Q: What does r2SCAN on HSE06 geometries give for interstitial rhodium in elemental silicon (charge +1, spin 1, about Td symmetry, nucleus: Si with 4 Si at 2.33 to 2.40 Å and 1 Rh at 2.48 Å, 2.48 Å from the atom with the most spin, mean of 4 alike)?
A: The Voronoi spin population of the atom is 0.110 electrons.

Task: estimate the HSE06 result for Cl on C's site next to Ti on Si's site in 4H-SiC (P63mc) (4H polytype, charge 0, spin 1/2, on the quasi-cubic site of C and the quasi-cubic site of Si, about Cs symmetry, nucleus: Si with 4 C at 1.84 to 1.94 Å, 2.7 Å from the atom with the most spin, mean of 2 alike) (remark: the ground state is unsure).
Answer: Voronoi spin population of the atom 0.017 electrons, N$_{s}$↑ − N$_{s}$↓ in the atom's PAW sphere 0.003 electrons, N$_{p}$↑ − N$_{p}$↓ in the atom's PAW sphere -0.002 electrons and d-orbital spin population in the atom's PAW sphere 0.007 electrons

Q: What does DD-PBE0 on HSE06 geometries give for a tantalum substitutional on hafnium adjacent to a strontium substitutional on hafnium in monoclinic hafnium(IV) oxide (charge -2, spin 1/2, about C1 symmetry, nucleus: Hf with 7 O at 2.04 to 2.25 Å, 3.54 Å from the atom with the most spin)?
A: The Voronoi spin population of the atom is 0.003 electrons.

Q: What does DD-PBE0 on HSE06 geometries give for interstitial copper adjacent to a gallium substitutional on aluminum in corundum (aluminum(III) oxide) (charge +3, spin 1, about C1 symmetry, nucleus: Cu with 6 O at 1.90 to 1.92 Å and 1 Al at 2.28 Å, part of the defect and with the most spin)?
A: The Voronoi spin population of the atom is 1.045 electrons.

Task: estimate the DD-PBE0 on HSE06 geometries result for the oxygen vacancy adjacent to a titanium substitutional on zirconium in monoclinic zirconium(IV) oxide (P2$_{1}$/c) (charge -1, spin 1/2, on the O site with 3 Zr at a mean 2.09 Å, about C1 symmetry, nucleus: Zr with 6 O at 2.04 to 2.29 Å, 3.36 Å from the atom with the most spin).
Answer: Voronoi spin population of the atom -0.054 electrons

Task: estimate the r2SCAN on HSE06 geometries result for Hf on Y's site next to N on O's site in cubic Y2O3 (Ia-3) (charge -1, spin 1/2, on the Y site with 6 O at a mean 2.28 Å, about C1 symmetry, nucleus: Hf with 1 N at 2.03 Å and 5 O at 2.09 to 2.35 Å, part of the defect, 3.58 Å from the atom with the most spin).
Answer: Voronoi spin population of the atom 0.005 electrons

Q: What does r2SCAN on HSE06 geometries give for Y on Al's site next to Zn on Al's site in wurtzite AlN (P63mc) (charge 0, spin 1/2, about Cs symmetry, nucleus: Al with 4 N at 1.85 to 1.91 Å, 3.38 Å from the atom with the most spin, mean of 2 alike)?
A: The Voronoi spin population of the atom is -0.001 electrons.

Task: estimate the HSE06 result for a zinc substitutional on tin in rutile tin(IV) oxide (P4$_{2}$/mnm) (charge +2, spin 2, about C2v symmetry, nucleus: Sn with 6 O at 2.00 to 2.16 Å, 2.16 Å from the atom with the most spin, mean of 2 alike) (remark: a lower, rearranged state exists).
Answer: Voronoi spin population of the atom -0.007 electrons, N$_{s}$↑ − N$_{s}$↓ in the atom's PAW sphere -0.004 electrons, N$_{p}$↑ − N$_{p}$↓ in the atom's PAW sphere -0.007 electrons, d-orbital spin population in the atom's PAW sphere -0.002 electrons and N$_{f}$↑ − N$_{f}$↓ in the atom's PAW sphere 0.001 electrons